DFT results

| compound | space group | method | result |
|---|---|---|---|
| Sn4InSb3Se10 | Pm | PBEsol | mean distance from Sb to its 6 nearest neighbours 2.883 Å; mean distance from In to its 6 nearest neighbours 2.824 Å |
| Ge<sub>2</sub>Sb<sub>2</sub>Te<sub>5</sub> (GST) | Cm | PBEsol | mean distance from Sb to its 6 nearest neighbours 3.030 Å |
| Ge<sub>4</sub>Bi<sub>3</sub>SbTe<sub>10</sub> | Pm | PBE | mean distance from Sb to its 6 nearest neighbours 3.139 Å; mean distance from Bi to its 6 nearest neighbours 3.163 Å |
| Na<sub>3</sub>SbO<sub>4</sub> (sodium orthoantimonate) | P2/c | PBE | mean distance from Sb to its 6 nearest neighbours 2.056 Å |
| Bi4SbAs3Se6Te6 | Pm | PBE+D3(BJ) | mean distance from Sb to its 6 nearest neighbours 2.971 Å; mean distance from As to its 6 nearest neighbours 2.865 Å |
| BiSbTe<sub>3</sub> | C2/m | PBE+D3(BJ) | mean distance from Sb to its 6 nearest neighbours 3.098 Å |